First-principles data

LaSn (No. 63), (001)-oriented surface, 6.6 Å film
functional: HSE
average DOS within approximately ±0.2 eV of the Fermi level: 0.977 states/eV per atom

HfTaNb2S8, Te_S center (next to 2 Nb and 1 Ta) in a sheet, 1 in 24
functional: SevenNet-l3i5 (machine-learned potential)
substitution energy: 0.83 eV

RbKAlF5 (No. 47)
functional: HSE
calculated largest energy gap near the Fermi level: 8.330 eV
calculated energy gap between occupied and unoccupied states: 8.330 eV

BaPtGa (No. 198), (001)-oriented surface, 10.2 Å film
functional: HSE
calculated band gap E_g: 0.00 eV

AuAsS4 (No. 2), V_Au[0] center (site 1 of 2), 36-atom cell
functional: r2SCAN+D3(BJ)
total spin moment per cell: 1 μB
maximum spin magnetic moment on a single atom: 0.231 μB

gamma′-Ni3Al (Pm-3m), Ge substituting for Ni, 1 in 24
functional: r²SCAN
average distance from the dopant site to its 12 nearest neighbors: 2.524 angstrom
volumetric strain based on volume per atom: 0.782 %

LaAt3, Br_At center (2-fold site) in a sheet, 1 in 24
functional: HISS
E_vac − E_CBM: 3.43 eV

CaIn2Te3S (C2)
functional: GAM
remark: doubtful: it includes the strain energy of another functional's geometry
E_form: -0.45 eV atom⁻¹

ordered PbSe0.4Te0.6 (No. 166), (11-20)-oriented surface, 8.9 Å film
functional: LDA
VBM depth below vacuum: 4.98 eV

Ti5V3Al2N6 (No. 156), Bi_Ti center (site 2 of 5), 5% Bi
functional: r²SCAN
lattice parameter along the a axis: 2.958 angstrom
c-axis length: 23.45 angstrom
volumetric strain based on volume per atom: 2.328 %

ordered Sn0.75Ge0.25S1.5Se0.25Te0.25 (No. 8)
functional: PET-OMat-S (machine-learned potential)
K_0: 38 GPa

Hf2Co2Zn, slab model of the (010) surface, about 10 Å thick (on the ordered crystal's own axes), with Fe for the outermost Co
functional: HSE
remark: doubtful
WF: 4.06 eV